With DFT-PBEsol, we obtain for tetragonal Ti4 Zr1 (space group I4/m) an in-plane ρλ product of 11.05 10⁻¹⁶ Ω m², a c-axis resistivity–mean free path product of 11.20 10⁻¹⁶ Ω m², a Poisson's ratio (Voigt–Reuss–Hill average) of 0.350, a polycrystalline longitudinal sound velocity of 5.457 km s⁻¹, a transverse elastic wave velocity in the polycrystal of 2.624 km s⁻¹ and a Debye temperature from elastic constants of 336.6 K.
With DFT-PBEsol, we obtain for rhombohedral Cd2 In1 N1 (space group R3̄m) an in-plane ρλ product of 13.61 10⁻¹⁶ Ω m², a Poisson's ratio (Voigt–Reuss–Hill average) of 0.322, a polycrystalline longitudinal sound velocity of 3.545 km s⁻¹, a transverse elastic wave velocity in the polycrystal of 1.817 km s⁻¹ and a Debye temperature from elastic constants of 230.2 K.
Calculations on rhombohedral N1 P1 Sc2 (space group R3̄m) with DFT (LDA) yield an in-plane ρλ product of 17.65 10⁻¹⁶ Ω m² and a c-axis resistivity–mean free path product of 38.98 10⁻¹⁶ Ω m².
With vdW-DF2, we obtain for tetragonal In (space group I4/mmm) an in-plane ρλ product of 8.435 10⁻¹⁶ Ω m² and a c-axis resistivity–mean free path product of 10.73 10⁻¹⁶ Ω m².
Calculations on ZrZnCu (space group P-6m2) (on the lattice of ZrAuCu) with r²SCAN+rVV10 yield an in-plane ρλ product of 20.49 10⁻¹⁶ Ω m² and a c-axis resistivity–mean free path product of 5.691 10⁻¹⁶ Ω m².
Calculations on tetragonal Au2 In1 (space group I4/mcm) with DFT-PBEsol yield an in-plane ρλ product of 14.32 10⁻¹⁶ Ω m², a c-axis resistivity–mean free path product of 10.34 10⁻¹⁶ Ω m², a Poisson's ratio (Voigt–Reuss–Hill average) of 0.362, a polycrystalline longitudinal sound velocity of 3.280 km s⁻¹, a transverse elastic wave velocity in the polycrystal of 1.525 km s⁻¹ and a Debye temperature from elastic constants of 187.2 K.
With DFT (r2SCAN), we obtain for tetragonal Sr3 Zn1 (space group P4/mmm) an in-plane ρλ product of 24.16 10⁻¹⁶ Ω m² and a c-axis resistivity–mean free path product of 20.55 10⁻¹⁶ Ω m².
Calculations on rhombohedral Ag1 Al3 Zr2 (space group R3̄m) with DFT-PBEsol yield an in-plane ρλ product of 20.86 10⁻¹⁶ Ω m², a c-axis resistivity–mean free path product of 19.83 10⁻¹⁶ Ω m², a Poisson's ratio (Voigt–Reuss–Hill average) of 0.231, a polycrystalline longitudinal sound velocity of 6.292 km s⁻¹, a transverse elastic wave velocity in the polycrystal of 3.724 km s⁻¹ and a Debye temperature from elastic constants of 472.9 K.
Calculations on tetragonal Ni1 Ta2 Ti1 (space group P4mm) with DFT (r2SCAN) yield an in-plane ρλ product of 13.01 10⁻¹⁶ Ω m² and a c-axis resistivity–mean free path product of 33.14 10⁻¹⁶ Ω m².
With DFT-PBEsol, we obtain for tetragonal As1 Ba1 Ru1 (space group P4/nmm) an in-plane ρλ product of 25.81 10⁻¹⁶ Ω m², a c-axis resistivity–mean free path product of 28.33 10⁻¹⁶ Ω m² and a Poisson's ratio (Voigt–Reuss–Hill average) of 0.231.
With DFT (r2SCAN), we obtain for MgNi2In (space group P4/mmm) an in-plane ρλ product of 8.337 10⁻¹⁶ Ω m² and a c-axis resistivity–mean free path product of 7.851 10⁻¹⁶ Ω m².
Calculations on tetragonal Au1 Pd2 Sn1 (space group I4̄m2) (in the AuAg₂Sn lattice) with DFT-PBEsol yield an in-plane ρλ product of 8.896 10⁻¹⁶ Ω m² and a c-axis resistivity–mean free path product of 9.309 10⁻¹⁶ Ω m².
With DFT-PBEsol, we obtain for tetragonal Au1 Ba1 Ga1 Zn2 (space group I4mm) an in-plane ρλ product of 15.71 10⁻¹⁶ Ω m², a c-axis resistivity–mean free path product of 20.07 10⁻¹⁶ Ω m², a Poisson's ratio (Voigt–Reuss–Hill average) of 0.393, a polycrystalline longitudinal sound velocity of 3.157 km s⁻¹, a transverse elastic wave velocity in the polycrystal of 1.326 km s⁻¹ and a Debye temperature from elastic constants of 160.6 K.
With DFT (r2SCAN), we obtain for tetragonal Cu2 Mg1 Rh1 (space group I4̄m2) (in the MgAgCu₂ lattice) an in-plane ρλ product of 10.57 10⁻¹⁶ Ω m² and a c-axis resistivity–mean free path product of 10.11 10⁻¹⁶ Ω m².
With SG4, we obtain for tetragonal Cu1 In1 Mg1 Ti1 (space group P4mm) an in-plane ρλ product of 13.38 10⁻¹⁶ Ω m² and a c-axis resistivity–mean free path product of 15.42 10⁻¹⁶ Ω m².
With DFT (r2SCAN), we obtain for Ba2CuAu (space group R3m) an in-plane ρλ product of 52.30 10⁻¹⁶ Ω m² and a c-axis resistivity–mean free path product of 40.96 10⁻¹⁶ Ω m².